Computed values

Pd₈Au₂Te (C2/m, monoclinic); DFT-r2SCAN; plasma frequency: 3.98 eV; Fermi velocity vF (rms): 4.39 ×10⁵ m/s; λ × ρ0: 14.8 ×10⁻¹⁶ Ω m²; minimum unscreened plasma frequency: 3.64 eV; ħω_p (max): 4.35 eV; product of bulk resistivity and mean free path (ρ0λ) along the optimal axis: 13.3 ×10⁻¹⁶ Ω m²
MgRhCu2 (P4/mmm); DFT-r2SCAN; unscreened Drude plasma energy: 5.60 eV; smallest eigenvalue of the unscreened plasma frequency tensor: 5.34 eV; quasi-static Q_LSPR (−ε1/ε2) at 633 nm: 0.14; solar absorptance of an opaque sample: 38 %; T_vis of a 10 nm film: 24 %; spectral width of the hyperbolic regime: 0.00 eV
La₂Pt₄AlSi₃ (P-4m2, tetragonal); DFT-r2SCAN; heat of formation: -1.2 eV atom⁻¹
ScSbSe (P4/nmm, tetragonal); DFT-r2SCAN; mean Bader basin volume V_Bader of Sc: 11.6 Å3; mean Bader basin volume V_Bader of Sb: 30.6 Å3; mean Bader basin volume V_Bader of Se: 30.8 Å3
ZnGe₁₄Si₁₇ (Pm, monoclinic); DFT-r2SCAN; Zn 3d projected DOS at the Fermi level (states/eV per Zn atom): 0.043; Ge 4s projected DOS at the Fermi level (states/eV per Ge atom): 0.010; Ge 4p projected DOS at the Fermi level (states/eV per Ge atom): 0.12; Si 3p projected DOS at the Fermi level (states/eV per Si atom): 0.11
MgMnPt₂ (P4/mmm, tetragonal); DFT-r2SCAN; N(EF) with SOC: 0.26 per eV per atom; cohesion energy calculated with SO coupling: 4.59 eV atom⁻¹
Rb₂CoO₃ (Cmce, orthorhombic); DFT-HSE06; largest magnitude of the magnetisation integrated over one Co-centred atomic sphere: 2.97 μB; largest magnitude of the magnetisation integrated over one O-centred atomic sphere: 0.49 μB
BaCaZnO₃ (Cmcm, orthorhombic); r2SCAN shifted to the HSE06 gap; static refractive index n(0): 1.89; high-frequency dielectric constant: 3.58; refractive index at 589 nm: 1.93; optical anisotropy Δn in the long-wavelength limit: 0.046; 589 nm birefringence: 0.049; Abbe's number: 33
Au₂AgAl (Imm2, orthorhombic); DFT-r2SCAN; ⟨q_Bader⟩(Au): -0.82 e; ⟨q_Bader⟩(Ag): -0.04 e; ⟨q_Bader⟩(Al): 1.69 e
TiVCo₂ (P4/mmm, tetragonal); DFT-r2SCAN; reflectance at 450 nm: 56 %; reflectance at 550 nm: 53 %; reflectance at 633 nm: 50 %; reflectance at 650 nm: 49 %
La₃Au₇Si₄ (C2/m, monoclinic); DFT-r2SCAN; La 5d projected DOS at the Fermi level (states/eV per La atom): 0.63; La 4f projected DOS at the Fermi level (states/eV per La atom): 0.077; Au 5d projected DOS at the Fermi level (states/eV per Au atom): 0.090; Si 3p projected DOS at the Fermi level (states/eV per Si atom): 0.35
C₁₈H₄F₁₀O₆ (Aea2, orthorhombic); r2SCAN+rVV10; V/N: 11 Å³/atom